DFT results

compound  space group  theory  density [g/cm³]  energy above competing phases [meV/atom]  cohesive energy [eV/atom]  measured
inverse spinel SnZn₂O₄  Imma, #74  r2SCAN  6.42  19  4.23  SnZn2O4 (spinel, Fd-3m): density = 6.393 g/cm³ (X-ray density)